When a 3-atom In cluster on Ta(110) (lowest form found, unreacted with the surface) is calculated with RPBE (remark: the same calculation in r2SCAN+rVV10 missed its lab check), the average adatom–adatom binding energy per atom of the cluster, isolated-adatom reference (positive = attractive) is 0.12 eV, the dissociation energy for loss of one atom as an isolated adatom is 0.24 eV and the per-atom atomization energy of the supported cluster, to free atoms and the bare surface is 2.53 eV.